Calculated properties

r2SCAN meta-GGA gives an O atom (bonded to 1 In, 2 Ga and 1 Zn; 3.97 Å from the defect) at an O vacancy holding two H (charge 0; as two H on metals; the missing O was bonded to 2 In and 1 Zn; nearest metals In at 2.0 Å, Zn at 2.1 Å, In at 2.1 Å, Zn at 3.6 Å and Zn at 3.6 Å) in low-density a-InGaZnO4 (ρ = 5.53 g/cm³) (remark: such values missed their lab check; a learned potential made the glass) a C_Q(¹⁷O) of 3.93 MHz and a ηQ of 0.31.

r2SCAN molecular dynamics gives one impact of a neutral 5 eV F atom on rearranged form of amorphous SiO2 with F (incident along the normal, aimed at a point 0.1 Å from the highest Si atom, on a line that passes 0.89 Å from F 0.8 Å above the top and 0.10 Å from Si 0.4 Å below the top, slab at 0 K) (remark: not checked against measurements; one trajectory, not a mean; a learned potential made the glass) a relaxed depth of the F that stays (below the host's highest atom, negative above it) of -1.9 Å, a number of the slab's bonds left broken (between the atoms that remain, after relaxing) of 1 and a number of new bonds in the slab (between the atoms that remain, after relaxing) of 0.00.